Formula	Symmetry	Case	Functional	Result
nitratine (sodium nitrate)	R-3c	start: r²SCAN	GW (G0W0 from r2SCAN)	computed Eg 7.7 eV
Sc9Sb3N8	P-3m1	-	r²SCAN	magnetic moment per atom 0.0 μB/atom
CuSbSe	Imm2	-	r²SCAN	V/N 25 A^3/atom
ScNbSi2	P21/m	-	r²SCAN	ΔEf -0.7 eV/atom
NaIr5Zn2Al2As	I4/mmm	-	r²SCAN	mass density 12.46 g/cm³; ΔE vs. competing phases 31 meV per atom; cohesive energy (E_coh) 5.11 eV/atom; total DOS at the Fermi energy 0.34 per eV per atom
ScMg2BTe	P4/mmm	-	r2SCAN+rVV10	bulk modulus K 67 GPa
B4As3P	I-42m	-	HSE	computed Eg 1.8 eV
TlHf9TaO21	P-1	-	HSE	computed smallest direct band-gap energy Eg,dir 3.32 eV